Simulation summary

initially bare Cu(110), after adsorbing 16.7 Cl per nm², 0.72 nm² cell; r2SCAN+rVV10 (remark: a rebuilt layer, which a real surface needn't reach; from a provisional projection); mean ICOHP per Cl-Cu bond, added Cl with 4 Cu neighbors -1.07 eV; average Cl–Cu ICOBI of added Cl atoms coordinated to 4 Cu 0.15